## ZnIn$_2$SeS$_3$ (space group P1, triclinic)
r2SCAN+rVV10 results
average electron effective mass: 0.21 m₀

## Ba5Sn2P6 (space group Pbam)
r2SCAN+rVV10 results
average electron effective mass: 0.27 m₀

## TlLuBeF6 (space group P21/m)
r2SCAN meta-GGA results
average electron effective mass: 0.96 m₀

## CuGe$_2$P$_3$ (space group Cc, monoclinic)
r2SCAN meta-GGA results
average electron effective mass: 0.21 m₀

## Sr$_2$ScRhO$_5$ (space group Cmc2$_1$, orthorhombic)
r2SCAN meta-GGA results
average electron effective mass: 1.80 m₀

## ilmenite-type magnesium metagermanate
r2SCAN meta-GGA results
average electron effective mass: 0.37 m₀

## C$_9$H$_{11}$Cl$_3$N$_2$O$_3$ (space group P$\bar{1}$, triclinic)
r2SCAN+rVV10 results
average electron effective mass: 11.00 m₀

## KCu$_2$TaSe$_4$ (space group Ama2, orthorhombic)
r2SCAN+rVV10 results
average electron effective mass: 1.60 m₀

## Rb$_2$Ag$_2$ZrS$_4$ (space group C222, orthorhombic)
r2SCAN+rVV10 results
average electron effective mass: 0.43 m₀

## PbHfF$_6$ (space group Cmme, orthorhombic)
r2SCAN meta-GGA results
average electron effective mass: 1.90 m₀

## CeRuS$_3$ (space group Pnma, orthorhombic)
r2SCAN meta-GGA results
average electron effective mass: 27.00 m₀

## Li2HPO3·H2O (space group P21/c)
r2SCAN+rVV10 results
average electron effective mass: 1.90 m₀

## CH8N3O4PS (space group C2/c)
r2SCAN+rVV10 results
average electron effective mass: 1.70 m₀

## C$_3$H$_5$N$_3$O$_4$S (space group P$\bar{1}$, triclinic)
r2SCAN+rVV10 results
average electron effective mass: 5.50 m₀

## K$_5$Pb$_3$As$_3$ (space group Pnma, orthorhombic)
r2SCAN+rVV10 results
average electron effective mass: 0.74 m₀

## C11H16Cl2N2OPd (space group C2)
r2SCAN+rVV10 results
average electron effective mass: 4.90 m₀

## RbNbMoO$_6$ (space group P3, trigonal)
r2SCAN meta-GGA results
average electron effective mass: 7.30 m₀

## TlYGeBr$_6$ (space group P312, trigonal)
r2SCAN+rVV10 results
average electron effective mass: 1.20 m₀

## C$_{15}$H$_{14}$BrMnN$_2$O$_3$S (space group P$\bar{1}$, triclinic)
r2SCAN+rVV10 results
average electron effective mass: 25.00 m₀

## MgAl2O4 (space group Imma)
r2SCAN meta-GGA results
average electron effective mass: 0.40 m₀

## Ga3AlO6 (space group P-1)
r2SCAN meta-GGA results
average electron effective mass: 0.31 m₀

## RbLiZnPo$_2$ (space group I$\bar{4}$m2, tetragonal)
r2SCAN+rVV10 results
average electron effective mass: 0.12 m₀

## C$_8$H$_{16}$N$_2$O$_6$S (space group C2/c, monoclinic)
r2SCAN+rVV10 results
average electron effective mass: 22.00 m₀

## SrNiPuO$_6$ (space group C2/c, monoclinic)
r2SCAN+U results
average electron effective mass: 23.00 m₀